{"formula": "O'3-NaNiO2", "sg": "C2/m", "xc": "r²SCAN+U, with faces that a learned potential relaxed and DFT didn't", "formation energy of a 5 nm nanoparticle from MLIP-relaxed slabs (no DFT relaxation) [eV atom⁻¹]": -1.292}
{"formula": "tetragonal Ru2LaSi2N", "sg": "I4/mmm, tetragonal", "case": "(105) slab", "xc": "DFT (r2SCAN)", "workfunction [eV]": 3.6}